## monoclinic Mo2SiGe3(010) in Cm, thickness t = 9.8 Å
HSE results
calculated energy band gap: 0.00 eV

## tetragonal InScYN3 in P4/nmm
HISS results
calculated energy band gap: 2.30 eV